Calculated properties

PtCr2O8 (C2/m), holes | r2SCAN with spin–orbit coupling (remark: The undoped crystal's own electrons and holes change the coefficient by 10 μV/K or more up to 10¹⁹ per cm³ at 900 K, and the second set's often at heavier doping and lower temperature too. Those values, of which some even have their sign reversed, hang on the gap, and on giving electrons and holes the same relaxation time. r2SCAN usually makes a gap too narrow. HSE06 gives these bands a gap of 2.12 eV) | Seebeck coefficient (1e+18 cm⁻³ doping, 300 K): 702 uV/K | Seebeck coefficient (1e+19 cm⁻³ doping, 300 K): 504 uV/K | Seebeck coefficient (1e+20 cm⁻³ doping, 300 K): 306 uV/K | Seebeck coefficient (1e+21 cm⁻³ doping, 300 K): 114 uV/K
Hf2TiNi2Pd2As4 (Pm, No. 6), at 300 K | r²SCAN (remark: metallic, and in good metals electrons carry most of the heat; the lattice part leaves out scattering by electrons, so may be too high) | a-axis lattice thermal conductivity: 3.6 W m-1 K-1 | κ_L,b: 4.9 W m-1 K-1 | c-axis phonon thermal conductivity k_ph: 4.5 W m-1 K-1
HfSi2O6 (C2/c, No. 15) | r²SCAN | nearest-neighbour bond length d(Si–O): 1.61 angstrom | nearest-neighbour bond length d(Hf–O): 1.96 angstrom
Sr4CoMn2O9 (P1, No. 1) | r2SCAN+U and HSE06 | static relative permittivity: 18